{"compound": "amorphous HfO2 film with TaN(001) top and bottom electrodes", "system": "model's only Ta atom bonded to four N in the electrode in a stack", "method": "PBEsol on r2SCAN geometries", "remark": "atoms' shifts narrowly missed their lab check; one small model of the interface", "Ta 4f binding-energy shift without final-state screening, taking the mean line inside the electrode as zero [eV]": -0.48}